DFT results

According to harmonic transition-state theory on optB88-vdW//rev-vdW-DF2, the decomposition of surface-bound MoF2 to surface-bound MoF and F on Mo(110) with 6.2 coadsorbed I atoms per nm² (lateral cell area: 1.12 nm²) (remark: the same calculation in rev-vdW-DF2 missed its lab check on clean surfaces' barriers; the saddle has no imaginary mode on a rigid slab) has a log10 of the forward rate constant in s⁻¹ (200 °C) of 7.9, a log10 of the forward rate constant in s⁻¹ (300 °C) of 8.8, a log10 of the forward rate constant in s⁻¹ (400 °C) of 9.4 and a log10 of the backward rate constant in s⁻¹ (300 °C, per site at unit coverages) of 7.0. At the harmonic transition-state theory on rev-vdW-DF2 level, the dissociation of adsorbed HCl into adsorbed Cl and H on Ni/Si-terminated NiSi(111) (remark: this method missed its lab check on barriers) shows a log10 of the forward rate constant in s⁻¹ (200 °C) of 11.6, a log10 of the forward rate constant in s⁻¹ (300 °C) of 11.6, a log10 of the forward rate constant in s⁻¹ (400 °C) of 11.6, a log10 of the backward rate constant in s⁻¹ (300 °C, per site at unit coverages) of -3.6 and a log10 of the reaction probability per collision from the gas (300 °C) of -0.4. According to harmonic transition-state theory on r2SCAN+rVV10//rev-vdW-DF2, MoO2Cl2_ads → MoOCl2_ads + O_ads on silicon-terminated Mo5Si3(110) (remark: the same calculation in rev-vdW-DF2 missed its lab check on barriers; the saddle has no imaginary mode on a rigid slab; the barrier may be too low, as DFT didn't follow the whole path; it probably has a faster way to split) has a log10 of the forward rate constant in s⁻¹ (200 °C) of 10.3, a log10 of the forward rate constant in s⁻¹ (300 °C) of 10.8, a log10 of the forward rate constant in s⁻¹ (400 °C) of 11.1, a log10 of the backward rate constant in s⁻¹ (300 °C, per site at unit coverages) of 1.4 and a log10 of the reaction probability per collision from the gas (300 °C) of 0.0. According to harmonic transition-state theory on r2SCAN+rVV10//rev-vdW-DF2, the reaction CCCC* → 2 C2* on Si-terminated TaSi2(10-12) (remark: the same calculation in rev-vdW-DF2 missed its lab check on barriers) has a log10 of the forward rate constant in s⁻¹ (200 °C) of -2.5, a log10 of the forward rate constant in s⁻¹ (300 °C) of 0.4, a log10 of the forward rate constant in s⁻¹ (400 °C) of 2.3 and a log10 of the backward rate constant in s⁻¹ (300 °C, per site at unit coverages) of 9.7. According to harmonic transition-state theory on optB88-vdW//rev-vdW-DF2, the reaction RuO(CH2CHCHCH2)* → Ru(CH2CHCHCH2)* + O* on Ru(10-11) (remark: the same calculation in rev-vdW-DF2 missed its lab check on barriers) has a log10 of the forward rate constant in s⁻¹ (200 °C) of 10.1, a log10 of the forward rate constant in s⁻¹ (300 °C) of 10.6, a log10 of the forward rate constant in s⁻¹ (400 °C) of 11.0 and a log10 of the backward rate constant in s⁻¹ (300 °C, per site at unit coverages) of 8.2. At the harmonic transition-state theory on optB88-vdW//rev-vdW-DF2 level, the splitting of surface-bound BF into adsorbed boron and fluorine atoms on Ir(211) (remark: the same calculation in rev-vdW-DF2 missed its lab check on barriers; the barrier may be too low, as DFT didn't follow the whole path) shows a log10 of the forward rate constant in s⁻¹ (200 °C) of -5.0, a log10 of the forward rate constant in s⁻¹ (300 °C) of -2.0, a log10 of the forward rate constant in s⁻¹ (400 °C) of 0.2 and a log10 of the backward rate constant in s⁻¹ (300 °C, per site at unit coverages) of 6.6. At the harmonic transition-state theory on r2SCAN+rVV10//rev-vdW-DF2 level, the reaction NiO(dmap)* → Ni(dmap)* + O* on Ni(111) (dmap: 1-dimethylamino-2-propoxide) (remark: the same calculation in rev-vdW-DF2 missed its lab check on barriers) shows a log10 of the forward rate constant in s⁻¹ (200 °C) of 9.0, a log10 of the forward rate constant in s⁻¹ (300 °C) of 9.6, a log10 of the forward rate constant in s⁻¹ (400 °C) of 10.1 and a log10 of the backward rate constant in s⁻¹ (300 °C, per site at unit coverages) of 11.7. At the harmonic transition-state theory on rev-vdW-DF2 level, the elementary step Ta(NH3)Br2* → Ta(NH2)Br2* + H* on the N-terminated (10-11) surface of ε-phase TaN (remark: this method missed its lab check on barriers) shows a log10 of the forward rate constant in s⁻¹ (200 °C) of 3.5, a log10 of the forward rate constant in s⁻¹ (300 °C) of 4.9, a log10 of the forward rate constant in s⁻¹ (400 °C) of 5.9 and a log10 of the backward rate constant in s⁻¹ (300 °C, per site at unit coverages) of -6.1.